(100) Cs2S3 surface [Cmc21], film thickness 7.6 Å | GGA-PBEsol | mean distance to the nearest neighbour 2.586 Å | distance between the film's outermost nuclei 6.798 Å | shortest distance between two atoms 2.062 Å
(11-20) MgInAlO4 surface [R3m], film thickness 8.2 Å | GGA-PBEsol | ionization energy 5.77 eV